{"formula": "monoclinic Zn₅Te₃Se₂", "sg": "C2", "xc": "PBEsol", "electron effective mass m* [mₑ]": 0.08}
{"formula": "Ca4H6BrCl", "sg": "C2/m", "xc": "r2SCAN", "remark": "doubtful", "electron effective mass m* [mₑ]": 0.60}